Computed values

Compound; Symmetry; Functional; Remark; Density of states within about 0.2 eV of the Fermi energy [states/eV per atom]; Degree of spin polarisation around EF [%]
AgTe₂Tm; P-42₁m; MGGAC; doubtful: the average over energy may be far from the value at the Fermi level itself, and can even change the other way; 0.470; -80.86